## beta-ZrSi in Cmcm, temperature: 933, phases: crystal
r2SCAN meta-GGA results
AIMD crystal volume at 933 K: 18.09 Å³/atom